Calculated properties

compound & case & functional & remark & thermodynamic threshold (T = 0 K) [eV] \\
\hline
gas-phase dissociative electron attachment e⁻ + TeHEt → TeH + C2H5⁻ & - & ωB97M-V//ωB97X-D3(BJ) & not checked against measurements & 2.34 \\
the gas-phase dissociative electron attachment e⁻ + C3H6 → allyl + H⁻ & parent molecule: propene, allyl: allyl radical & ωB97M-V//ωB97X-D3(BJ) & not checked against measurements & 2.94 \\
dissociative electron capture by gaseous SiCl(NH$_{2}$)$_{3}$ to give Si(NH$_{2}$)$_{3}$ + Cl⁻ & - & PBE0-D3(BJ)//ωB97X-D3(BJ) & not checked against measurements & 1.47 \\
gas-phase dissociative electron attachment e⁻ + ZrF4(NCMe) → ZrF3(NCMe) + F⁻ & NCMe: acetonitrile & PBE0-D3(BJ)//ωB97X-D3(BJ) & not checked against measurements & 3.33 \\
electron-impact cracking of NbI$_{4}$ gas to NbI$_{3}$⁺ + I + 2e⁻ & - & r2SCAN-D4//ωB97X-D3(BJ) & not checked against measurements; includes a large, rough spin-orbit shift & 10.20 \\
gas-phase dissociative electron attachment e⁻ + AlMe3(C2H4) → AlMe2(C2H4)⁻ + CH3 & - & ωB97M-V//ωB97X-D3(BJ) & not checked against measurements & 1.46 \\
the gas-phase dissociative electron attachment e⁻ + AlH2(NHMe) → AlH(NHMe) + H⁻ & - & PBE0-D3(BJ)//ωB97X-D3(BJ) & not checked against measurements & 2.85 \\
the gas-phase dissociative electron attachment e⁻ + CaMe → Ca + CH3⁻ & - & r2SCAN-D4//ωB97X-D3(BJ) & not checked against measurements & 1.82 \\
electron-impact cracking of TaCl$_{2}$Br$_{3}$ gas to TaClBr$_{3}$⁺ + Cl + 2e⁻ & - & PBE0-D3(BJ)//ωB97X-D3(BJ) & not checked against measurements & 10.50 \\
gas-phase reaction e + GeF$_{3}$I → GeF$_{2}$I + F⁺ + 2e & - & PBE0-D3(BJ)//ωB97X-D3(BJ) & not checked against measurements & 22.34 \\
the gas-phase dissociative electron attachment e⁻ + GaMe2(OtBu) → GaMe(OtBu) + CH3⁻ & - & r2SCAN-D4//ωB97X-D3(BJ) & not checked against measurements & 3.00 \\
gas-phase ion-pair formation e⁻ + MgCl(OiPr) → MgCl⁻ + OiPr⁺ (rearranged) + e⁻ & - & CCSD(T)//ωB97X-D3(BJ) & not checked against measurements & 8.33 \\
gas-phase dissociative electron attachment e⁻ + nOctSH → CH3CH2CH2CH2CH2CH2CH2CH2 + SH⁻ & parent molecule: 1-octanethiol & CCSD(T)//ωB97X-D3(BJ) & not checked against measurements & 0.89 \\
gas-phase dissociative ionization e⁻ + Ru(allyl)(CO)2 → Ru(CO)2⁺ + allyl + 2 e⁻ & - & B2GP-PLYP-D3(BJ)//ωB97X-D3(BJ) & not checked against measurements & 10.91 \\
gas-phase dissociative ionization e⁻ + AlCl(NMe2) → AlCl + NMe2⁺ + 2 e⁻ & - & B2GP-PLYP-D3(BJ)//ωB97X-D3(BJ) & not checked against measurements; a ground state's spin is unsure; the ion is taken intact, though it has a lower isomer & 10.77 \\
gas-phase reaction e + N$_{2}$H$_{2}$ → N$_{2}$H + H⁺ + 2e & parent molecule: diazene & CCSD(T)//ωB97X-D3(BJ) & - & 16.27 \\
the gas-phase dissociative ionization e⁻ + FeH2(CO)2 → FeH(CO)2 + H⁺ + 2 e⁻ & - & B2GP-PLYP-D3(BJ)//ωB97X-D3(BJ) & not checked against measurements; a ground state's spin is unsure; spin-contaminated & 16.30 \\
gas-phase dissociative ionization e⁻ + Htriaz → (CH3)2CHNNNH⁺ + iPr + 2 e⁻ & parent molecule: 1,3-diisopropyltriazene & ωB97M-V//ωB97X-D3(BJ) & - & 10.44 \\
gas-phase reaction e + MnOF → MnF + O⁺ + 2e & - & PBE0-D3(BJ)//ωB97X-D3(BJ) & not checked against measurements & 17.78 \\
gas-phase NH$_{2}$⁺ formation via e⁻ + AlF(NH$_{2}$)$_{2}$ → AlF(NH$_{2}$) + NH$_{2}$⁺ + 2e⁻ & - & CCSD(T)//ωB97X-D3(BJ) & not checked against measurements & 15.74 \\
O⁻ + Nb(NH$_{2}$)$_{3}$⁺ ion-pair channel of gas-phase NbO(NH$_{2}$)$_{3}$ under electron impact & - & ωB97M-V//ωB97X-D3(BJ) & not checked against measurements; a structure keeps a stray imaginary mode & 12.13 \\
gas-phase ion-pair production with cation rearrangement (e⁻ + Si(CF$_{3}$)F → Si(CF$_{3}$)⁺ + F⁻ + e⁻) & - & ωB97M-V//ωB97X-D3(BJ) & not checked against measurements & 9.36 \\
gas-phase dissociative ionization e⁻ + AlEtCl2 → AlCl2⁺ + C2H5 + 2 e⁻ & - & r2SCAN-D4//ωB97X-D3(BJ) & not checked against measurements & 10.98 \\
gas-phase dissociative ionization e⁻ + c-C4H7F → C4H7⁺ (SMILES [CH]1CCC1) + F + 2 e⁻ & parent molecule: fluorocyclobutane & ωB97M-V//ωB97X-D3(BJ) & - & 11.84 \\